DFT results

Si: silicon with 2 B added and 4 Si removed, in charge state −1, structure 3908e3 by PBEsol -> energy referenced to the starting point -3.17 eV